DFT results

PET-OMAD-S (machine-learned potential) predicts that BeZnSnGeP4 (space group #82) has a stiffness matrix element C44 of 59.67 GPa, a maximum phonon frequency at Γ (simulation cell) of 553.3 cm^-1, a Be2SnGeP4–Zn2SnGeP4 mixing energy (I-4 endmembers as reference) of 13.24 meV per atom, a Poisson's ratio (Voigt–Reuss–Hill average) of 0.254, a polycrystalline longitudinal sound velocity of 5.806 km/s and an aggregate shear-wave velocity VS of 3.335 km/s.
HISS gives Ti substituting for Al in Ga3AlP3Sb (space group Amm2) (1 in 4) a theoretical energy gap between occupied and unoccupied states of 1.326 eV, a net μ_spin per cell of 1 μB and a maximum site-projected spin moment of 0.880 μB.
r²SCAN predicts that a neutral Pt-site vacancy (V_Pt) (site 1 of 5) in Pt9NiSi5 (space group #119) (30 atoms per supercell, pure elements as reference) has an E_form of 1.58 eV.
HISS predicts that the (100) surface of Cu2MnSiS4 (space group I-42m) (10.6 Å film) has a theoretical band gap of 1.71 eV.
r²SCAN gives a Ti atom occupying a Ta lattice site (Ti_Ta) in LaLu2TaO7 (space group #63) (1-in-4 replacement) an energy of substitution of 2.26 eV.
PBEsol+D3 gives the Al2PN (010) surface (space group #8) (10.4 Å thick layer) an E_vac − E_VBM of 5.51 eV.
PBEsol+D3(BJ) predicts that a (010) film of La6Ag5Al (slab thickness ca. 8 Å, Miller indices {110} in the underlying cubic lattice, Mg substitution at the outermost Ag positions) has a work function φ of 3.45 eV.
rMS-RPBEl gives La2Cu3ZnAl4 (space group #115) a DOS near EF (about ±0.4 eV) of 0.577 states/eV per atom.
MGGAC gives a neutral O vacancy (site 2 of 3) in FeSO4 (space group Pmn21) (24-atom cell) (remark: not the ground state) a net μ_spin per cell of 16 μB and a maximum site-projected spin moment of 3.739 μB.
LDA predicts that the VB3 (001) surface (space group #12) (16.5 Å thick layer) has a DOS near EF (about ±0.2 eV) of 0.380 states/eV per atom.
GAM predicts that Ba2UCoO6 (space group #225) has a maximum site-projected spin moment of 2.584 μB.
HSE12 predicts that the W5Mo7 (100) surface (space group #12) (20.0 Å thick layer) has a work function φ of 4.73 eV.